- ZnScGaO₄ (Imma): r2SCAN meta-GGA formation energy -2.56 eV per atom
- RbPtP (P-6m2): r²SCAN+rVV10 resistivity times mean free path along worst axis 384 ×10⁻¹⁶ Ω m²
- Li₃MnTeO₆ (C2): r²SCAN+U energy above hull 18 meV/atom, density 4.41 g/cm³, formation energy with spin-orbit coupling -1.909 eV/atom
- Cs3Pr2PmS6 (C2/m): r²SCAN+rVV10 hole mass (along b) 0.80 m_e, hole mass (along a) 0.81 m_e, hole mass (normal to the ab plane) 3.9 m_e
- Ag₄Au₄Bi (I4/mmm): r2SCAN meta-GGA mean Bader charge (Ag) 0.14 e, mean Bader charge (Au) -0.25 e, mean Bader charge (Bi) 0.41 e
- FrRb₂As (Cmcm): r²SCAN+rVV10 field gradient Vzz (As) -6.62 ×10²¹ V/m², field gradient's asymmetry (As) 0.94, quadrupole coupling size (As) 49.8 MHz, highest NQR line (As) 28.3 MHz
- Zr₆RuSi₂ (P6̄2m): r2SCAN meta-GGA states at the Fermi level per eV per atom of its element (Zr 4d) 1.23, states at the Fermi level per eV per atom of its element (Ru 4d) 0.77, states at the Fermi level per eV per atom of its element (Si 3p) 0.35
- Y2Br2Cl (C2/m): r²SCAN+rVV10 hole mass (along b) 4.3 m_e, hole mass (at 2° from a) 4.5 m_e, hole mass (at 2° from the normal to the ab plane) 39 m_e
- Sr₃GaP₃ (Pnma): r²SCAN+rVV10 formation energy -1.17 eV per atom
- Pu2Ti2O7 (C2/m): r2SCAN meta-GGA formation energy -3.39 eV per atom
- BSF (Amm2): r²SCAN+rVV10 bulk modulus 24 GPa
- WMn4Al3 (P4/mmm): r2SCAN meta-GGA elastic constant (C11) 290 GPa, elastic constant (C12) 101 GPa, elastic constant (C13) 95.1 GPa, elastic constant (C33) 186 GPa, elastic constant (C44) 123 GPa, elastic constant (C66) 137 GPa